DFT results

In the lab, GaTe (monoclinic, C2/m) shows a hole mass of 1.34 m_e.
Q: What does r2SCAN+D3(BJ) give for GaTe [R3m]?
A: The direction-averaged hole mass m<sub>h</sub> (harmonic mean) is 0.237 m_0.

Q: What does DFT (r2SCAN) give for Ag<sub>2</sub>As<sub>2</sub>S<sub>3</sub>Se<sub>3</sub> [Cm]?
A: The direction-averaged hole mass m<sub>h</sub> (harmonic mean) is 0.371 m_0.

Q: What does DFT (PBEsol) give for Cd8SeSTe6 [Cm]?
A: The direction-averaged hole mass m<sub>h</sub> (harmonic mean) is 0.140 m_0 and the mixing enthalpy with respect to Pm Cd<sub>4</sub>SeTe<sub>3</sub> and Pm Cd<sub>4</sub>STe<sub>3</sub> is 0.268 meV per atom.

Q: What does DFT (LDA) give for AlGa<sub>4</sub>P<sub>5</sub> [R3m]?
A: The direction-averaged hole mass m<sub>h</sub> (harmonic mean) is 0.232 m_0, the Hill shear modulus is 53.84 GPa, the isotropic Young's modulus in the Voigt–Reuss–Hill (VRH) scheme is 134.7 GPa, the elastic stiffness c11 is 171.7 GPa and the elastic stiffness c12 is 54.58 GPa.

Task: estimate the DFT (LDA) result for an atomically thin sheet of CdI2-type hafnium disulphide (number of layers: 1).
Answer: direction-averaged hole mass m<sub>h</sub> (harmonic mean) 0.234 m_0

Q: What does DFT (PBE) give for InGaAl2O6 [Cm] (remark: doubtful)?
A: The direction-averaged hole mass m<sub>h</sub> (harmonic mean) is 3.594 m_0.

Task: estimate the DFT (r2SCAN) result for barium aluminum niobate [P4/mmm] (remark: doubtful).
Answer: direction-averaged hole mass m<sub>h</sub> (harmonic mean) 1.531 m_0

Q: What does DFT (r2SCAN) give for Cs3KNa4Se4 [P-43m]?
A: The direction-averaged hole mass m<sub>h</sub> (harmonic mean) is 1.948 m_0 and the Γ-point frequency of the computational cell's topmost phonon branch is 150.9 cm⁻¹.

Task: estimate the BLYP result for Al<sub>6</sub>As<sub>4</sub>PSb [Cm].
Answer: direction-averaged hole mass m<sub>h</sub> (harmonic mean) 0.310 m_0

Q: What does DFT (LDA) give for W2S3Te [Pmn21]?
A: The direction-averaged hole mass m<sub>h</sub> (harmonic mean) is 0.808 m_0.

Task: estimate the LAK result for AlGa<sub>2</sub>InO<sub>6</sub> [R3].
Answer: direction-averaged hole mass m<sub>h</sub> (harmonic mean) 1.693 m_0

Task: estimate the PBEsol+D3(BJ) result for an atomically thin sheet of arsenic(III) sulfide [P-1] (number of layers: 1).
Answer: direction-averaged hole mass m<sub>h</sub> (harmonic mean) 1.091 m_0

Task: estimate the MS2 result for Cl<sub>6</sub>CsRbSn [F-43m] (remark: doubtful).
Answer: direction-averaged hole mass m<sub>h</sub> (harmonic mean) 1.665 m_0

Q: What does DFT (r2SCAN) give for an atomically thin sheet of Mo<sub>3</sub>S<sub>2</sub>SeTe<sub>3</sub> (remark: doubtful)?
A: The direction-averaged hole mass m<sub>h</sub> (harmonic mean) is 6.678 m_0.

Task: estimate the DFT (PBE) result for CdMg<sub>7</sub>S<sub>6</sub>Se<sub>4</sub>Zn<sub>2</sub> [P1].
Answer: direction-averaged hole mass m<sub>h</sub> (harmonic mean) 0.758 m_0

Task: estimate the DFT (LDA) result for Al<sub>2</sub>Br<sub>8</sub>InTl [P-1] (remark: doubtful).
Answer: direction-averaged hole mass m<sub>h</sub> (harmonic mean) 1.102 m_0

Task: estimate the DFT (LDA) result for As<sub>3</sub>Cs<sub>8</sub>I<sub>4</sub>Mg<sub>4</sub>Sb [P1] (remark: doubtful).
Answer: direction-averaged hole mass m<sub>h</sub> (harmonic mean) 1.339 m_0

Q: What does PBE+D3 give for a sheet of In2SeS [R3m] (4 layers)?
A: The direction-averaged hole mass m<sub>h</sub> (harmonic mean) is 2.469 m_0.

Q: What does PBE+D3(BJ) give for C<sub>2</sub>CdO<sub>6</sub>Zn [R-3]?
A: The direction-averaged hole mass m<sub>h</sub> (harmonic mean) is 1.720 m_0.

Q: What does PBE+D3(BJ) give for an atomically thin sheet of rhombohedral antimony(III) telluride [R-3m] (number of layers: 1)?
A: The direction-averaged hole mass m<sub>h</sub> (harmonic mean) is 0.220 m_0.

Task: estimate the LAK result for Sr3AsBr3 [Pm-3m].
Answer: direction-averaged hole mass m<sub>h</sub> (harmonic mean) 0.446 m_0

Task: estimate the DFT (PBE) result for Pb<sub>5</sub>SSe<sub>4</sub> [Immm] (remark: doubtful).
Answer: direction-averaged hole mass m<sub>h</sub> (harmonic mean) 0.136 m_0

Q: What does PBE+D3(BJ) give for SSe<sub>3</sub>W<sub>2</sub> [P2<sub>1</sub>/m]?
A: The direction-averaged hole mass m<sub>h</sub> (harmonic mean) is 0.814 m_0.

Task: estimate the PW91 result for C<sub>3</sub>LiN<sub>3</sub>Na<sub>2</sub>O<sub>3</sub> [Cm].
Answer: direction-averaged hole mass m<sub>h</sub> (harmonic mean) 2.564 m_0

Q: What does DFT (LDA) give for MoWTe4 [C2/m]?
A: The direction-averaged hole mass m<sub>h</sub> (harmonic mean) is 1.314 m_0.

Experiment gives InTe (tetragonal, I4/mcm) a hole mass of 0.26 m_e.
Q: What does DFT (LDA) give for indium monotelluride [P6<sub>3</sub>/mmc] (remark: doubtful: the gap is so narrow that the bands may be inverted)?
A: The direction-averaged hole mass m<sub>h</sub> (harmonic mean) is 0.072 m_0.

Task: estimate the DFT (PBEsol) result for Ge<sub>2</sub>HfO<sub>8</sub>Zr [Pm].
Answer: direction-averaged hole mass m<sub>h</sub> (harmonic mean) 3.506 m_0 and mixing enthalpy with respect to Pmn21 HfGeO<sub>4</sub> and Pmn21 ZrGeO<sub>4</sub> 0.093 meV per atom

Task: estimate the r2SCAN+rVV10+SOC result for F<sub>4</sub>GeSn [P2<sub>1</sub>].
Answer: direction-averaged hole mass m<sub>h</sub> (harmonic mean) 2.634 m_0

Task: estimate the DFT (PBE) result for HfO<sub>8</sub>Si<sub>2</sub>Sn [Imm2].
Answer: direction-averaged hole mass m<sub>h</sub> (harmonic mean) 1.705 m_0

Q: What does DFT (r2SCAN) give for Zn4SSeTe2 [Cm, no. 8]?
A: The direction-averaged hole mass m<sub>h</sub> (harmonic mean) is 0.264 m_0.

Task: estimate the DFT (PBEsol) result for In2AlGaO6 [Cm, no. 8] (remark: doubtful).
Answer: direction-averaged hole mass m<sub>h</sub> (harmonic mean) 2.759 m_0

Task: estimate the DFT (PBE) result for zinc silicon nitride [P2<sub>1</sub>/c] (remark: doubtful).
Answer: direction-averaged hole mass m<sub>h</sub> (harmonic mean) 1.184 m_0